Computed values

gray As, under 2 GPa pressure
functional: HSE12s
theoretical bandgap: 0.00 eV
expt.: As (amorphous) at ambient pressure: band gap = 1.18 eV (300 K)

Li3AgCl4 [R3m, rhombohedral]
functional: PBEsol
harmonic mean of the directional hole effective masses: 2.152 m_0
Hill-averaged shear modulus G_H: 5.88 GPa
E_Hill: 16.42 GPa
second-order elastic constant C11: 33.87 GPa
second-order elastic constant C12: 20.84 GPa

Rh2Cu2Zn [R-3m, rhombohedral]
functional: PET-OMat-S (machine-learned potential)
min. optical phonon freq. at Γ (imag. as negative): 65.05 cm⁻¹

MnCoB2 [Pmc2_1, orthorhombic], under 6 GPa pressure
functional: MACE-MPA-0 (machine-learned potential)
atomic volume: 7.7 Å³ per atom

CrOCl, sheet, uniaxial ΔL/L_0 = -1% along the in-plane direction orthogonal to a shortest lattice vector
functional: r²SCAN
E_vac − E_CBM: 4.92 eV

MnZrO3 [R3c, rhombohedral]
functional: LDA+U
largest local spin magnetic moment μ_spin: 4.074 Bohr magnetons

Ca2Sn3O8 [C2/m, monoclinic]
functional: r²SCAN
Debye temperature (elastic): 438.7 K

Zr3InN [Pm-3m, cubic], uniaxially strained by -3% along [001], zero transverse strain
functional: r²SCAN
theoretical bandgap: 0.00 eV

B7N2P5 [I-4m2, tetragonal]
functional: PET-OMat-S (machine-learned potential)
min. optical phonon freq. at Γ (imag. as negative): 142.3 cm⁻¹

PbSeS [P2/m, monoclinic]
functional: r2SCANh
theoretical bandgap: 0.96 eV

Ti6NbAl5 [P2/m, monoclinic], [100], [010] shear strain component = +4.5%
functional: r²SCAN
mean nearest-neighbour (NN) spacing: 2.736 angstrom
distance from aluminum to the closest atom in its first coordination shell: 2.729 angstrom
first-shell Al bond distance (max.): 3.027 angstrom

MgZnSi [P63/mmc]
functional: PBEsol
theoretical bandgap: 0.00 eV

La18Ir3CoNi2 [P-1, triclinic]
functional: PBEsol
D(E) averaged from about 0.4 eV below to about 0.4 eV above E_F: 1.253 states/eV per atom

YFe2Al2 [I4/mmm, tetragonal], spin polarization neglected
functional: HSE06
atomic volume: 15.9 Å³ per atom

MgCd3O4 [Cmmm, orthorhombic], Immm-ordered
functional: LDA
remark: doubtful: it includes the strain energy of another functional's geometry
formation energy from the elements: -1.68 eV per atom

TaPt5 [C2/m, monoclinic]
functional: r²SCAN
Debye temperature (elastic): 292.1 K